DFT results

## MnP-type CrP (001) surface, 11.8 Å thick film
LDA results
remark: doubtful
DOS within ~0.2 eV of E_F: 0.998 states/eV per atom

## Ge3Si (R3m), Bi substituting for Ge (next to 4 Ge), 1 in 21
PET-MAD-S 1.6 (machine-learned potential) results
ΔE_sub: 1.29 eV

## As2Ba2LiNa (P-62m)
PBE results
theoretical largest spacing between adjacent energy levels near the Fermi level: 0.684 eV
theoretical HOMO-LUMO gap: 0.684 eV

## Ge2N4Si (010) surface (P2_1/m), 4.5 Å thick film
PBEsol results
ionization energy: 6.05 eV

## tetrataenite (FeNi), (110) face, 5.3 Å thick film
PBE results
γ_surf: 2.33 J/m²

## FeRu (110) surface (P4/mmm), 7.3 Å thick film
PBEsol results
remark: doubtful
γ_surf: 3.34 J/m²

## GaRhTh (P-62m), zirconium substitutional on thorium, dopant: Zr, 11.1%
r2SCAN results
DOS within ~0.4 eV of E_F: 0.625 states/eV per atom

## lonsdaleite-type Sn (10-10) surface, slab thickness 11.9 Å, H-passivated
PBEsol results
conduction band minimum below the vacuum level: 4.16 eV

## Ag, film, in (111) orientation,, about 10 Å thick, with gold in place of the outermost silver
r2SCAN results
remark: doubtful
DOS within ~0.2 eV of E_F: 0.275 states/eV per atom

## Bi, film, in (11-20) orientation,, about 12 Å thick, with antimony in place of the outermost bismuth
HSEsol results
remark: doubtful: the step to a band edge, which was taken from another method's bands, may not hold here
ionization energy: 4.77 eV

## Ga2SeS (P63mc), sheet, 3 layers
HSE06@PBE results
theoretical band-gap energy: 2.21 eV

## CoCu (P-6m2), (11-20) surface, 7.5 Å film
PBEsol results
magnetic moment: 0.83 μB per atom

## Ga2SeTe (P3m1), two-dimensional crystal, thickness 1 layer
revPBE+D3(BJ) results
remark: doubtful
ionization energy: 5.24 eV

## B2NP (11-20) surface (R3m), 10.2 Å thick film
PBE results
γ_surf: 0.36 J/m²

## Mg2GeO4 (I-42d)
LDA results
average electron effective mass: 0.36 m_e

## SiSn (Cm)
PBEsol results
lattice parameter along the a axis: 13.98 Å
lattice constant b: 4.195 Å
c-axis lattice parameter: 5.998 Å
crystal density: 4.584 g/cm³
average nearest-neighbour interatomic distance: 2.484 Å
angle between the a and c axes of the conventional cell: 114.9 °